DFT results

1. hexagonal Y3IrZn2Al3 (No. 189): TM (remark: doubtful: it includes the strain energy of another functional's geometry) ΔEf -0.60 eV atom⁻¹
2. trigonal La2Cu (No. 164): DFT-PBEsol ΔEf 0.09 eV atom⁻¹
3. cubic ordered In0.75Ga0.25N (No. 215): DFT (LDA) (remark: doubtful: it includes the strain energy of another functional's geometry) ΔEf -0.27 eV atom⁻¹
4. hexagonal YNbN2 (No. 194): DFT-r2SCAN ΔEf -1.66 eV atom⁻¹
5. Nb3VO10 (Pm): r2SCAN+D3(BJ) ΔEf -2.70 eV atom⁻¹
6. trigonal HfV2S6 (No. 162): HSE06+D3(BJ) ΔEf -1.32 eV atom⁻¹
7. rhombohedral Pd3In2S2 (No. 166): vdW-DF3-opt1 (remark: doubtful: it includes the strain energy of another functional's geometry) ΔEf -0.53 eV atom⁻¹
8. monoclinic Ba2PbSiSe6 (No. 5): DFT-PBEsol ΔEf -0.96 eV atom⁻¹
9. triclinic LiCuZnSnS2Se2 (No. 1): DFT-HSE06 ΔEf -0.76 eV atom⁻¹
10. tetragonal ordered Sr0.5Ca0.5B2C2 (No. 97): PBEsol+D3 ΔEf -0.33 eV atom⁻¹
11. TaNbWCu (P4mm): SevenNet-0 (machine-learned potential) ΔEf 0.04 eV atom⁻¹
12. orthorhombic TiNbAl2 (No. 31): rSCAN (remark: doubtful: it includes the strain energy of another functional's geometry) ΔEf -0.38 eV atom⁻¹